| Compound | Space group | Case | Theory | Remark | Result |
|---|---|---|---|---|---|
| rhombohedral YCoO3 | R3c | - | SCAN | doubtful | conduction-band effective mass 1.18 m₀ |
| Ga3PAs2 | P3m1 | +1.5% biaxial strain in the (0001) plane, other dimensions held | SevenNet-0 (machine-learned potential) | without LO-TO splitting | ω_max(Γ) 333 cm-1 |
| orthorhombic In2VPO8 | Amm2 | under biaxial strain of +1.2% in the (001) plane | r²SCAN | - | cell volume per atom 13.0 A^3/atom |
| NbTa2O6 | P-3m1 | - | MACE-MPA-0 (machine-learned potential) | doubtful: it relaxed to a cell whose proportions differ from the given one's by over 8% | frequency of the lowest Γ-point optical mode (negative values denote imaginary frequencies) 62.22 cm-1 |